First-principles data

* InGaZnO4 (amorphous, quench rate = 3 K/ps), O atom (bonded to 1 Ga and 3 Zn; 3.00 Å from the defect) at an O vacancy (charge +2; the missing O was bonded to 2 Ga and 1 Zn; nearest metals Ga at 1.9 Å, Ga at 2.0 Å, Zn at 2.7 Å, Zn at 2.8 Å and Zn at 3.2 Å): LAK on r2SCAN geometries (remark: such values missed their lab check; a learned potential made the glass; the sign means little, as η is near 1) ¹⁷O quadrupolar coupling constant C_Q 2.20 MHz